DFT results

bilayer of GaSe-type In2SeTe (Te-In-In-Se from the bottom) on GaSe-type In2SeTe (Se-In-In-Te from the bottom) in AbbA AbbA stacking, stacking written from the bottom layer up, anion sites capitalized by rev-vdW-DF2 (remark: not checked against measurements; sensitive to the choice of valence shells) → energy relative to AbbA BccB stacking 97.47 meV per unit cell, interlayer spacing between the facing atomic planes 4.101 Å